DFT results

## NiSi2 (Fm-3m), Pt on Si's site
RPBE + defect scattering theory results
remark: not checked against measurements; the real crystal may never be dilute in its defects
residual resistivity in the dilute limit: 13.2 μΩ cm per at.%

## PF3* → PF2* + F* on Rh(211)
harmonic transition-state theory on rev-vdW-DF2 results
remark: this method missed its lab check on barriers
log10 of the forward rate constant in s⁻¹ (200 °C): 5.9
log10 of the forward rate constant in s⁻¹ (300 °C): 7.0
log10 of the forward rate constant in s⁻¹ (400 °C): 7.9
log10 of the backward rate constant in s⁻¹ (300 °C, per site at unit coverages): 5.7
log10 of the reaction probability per collision from the gas (300 °C): 0.0